DFT results

With r2SCAN+rVV10, we obtain for orthorhombic Sc5Si2Bi2 (Cmce) a magnetic moment of 0.0 μB per atom. With PBEsol+DMFT at 600 K with a fixed double counting, paramagnetic, we obtain for CoPtSi (Pnma) (double counting: fixed, kelvin: 600) a calculated paramagnetic-phase band gap from dynamical mean-field theory of 0.0 eV, a DMFT mass enhancement of 1.90, a Sommerfeld constant per formula unit calculated within DMFT of 17.2 mJ/(mol K²), a DMFT long-time local moment along one axis in the paramagnetic state, maximum over sites of 0.60 Bohr magnetons and a largest instantaneous local magnetic moment along one axis from DMFT of 1.47 Bohr magnetons.